{"formula": "PbICl", "case": "sheet", "xc": "PBEsol", "remark": "doubtful: the cell and its end members may not have kept one structure", "ΔE_mix vs. isostructural 2D PbI₂ and 2D PbCl₂ [meV atom⁻¹]": 4.844}